DFT results

Compound, Space group, Case, Functional, "Near-Fermi-level density of states (DOS, window half-width ≈ 0.2 eV) [states/eV per atom]", Elastic strain energy [meV atom⁻¹], "Uniaxial stress (+ tensile, − compressive) [GPa]"
LaAgTe, P4/nmm, +1.5% uniaxial strain along [100], HSE06 hybrid DFT, 0.212, 0.855, 0.612